{"compound": "Ta2CS", "space_group": "No. 166", "system": "ε_biax = -3.6% in the (10-10) plane", "method": "PBE", "density of electronic states g(E) within roughly 0.2 eV on either side of the Fermi level [states/eV per atom]": 0.333, "Fermi-surface average of v_F [10⁵ m/s]": 5.924, "strain energy E_s [meV/atom]": 48.02, "average of the two in-plane principal stresses (tension taken as positive) [GPa]": -15.91}